compound & system & theory & remark & integrated IR absorption intensity per cell, polarised along the surface normal [km/mol] \\
\hline
alpha-cristobalite SiO$_{2}$ (101) surface carrying 4.9 × 10¹⁴ single silanols/cm² & band of the O-H stretch of hydrogen-bonded OH bonded to Si (one mode per cell) at the reacting site after the step O-Mo(NMe2)3* → O-MoH(NMe2)2* + MeN=CH2 (earlier: Mo(NMe2)4 binds at O-H and loses NMe2 as HNMe2), A$_{cell}$ = 1.6 nm² & GGA-PBEsol & not checked against measurements; the product may have lower forms & 280 \\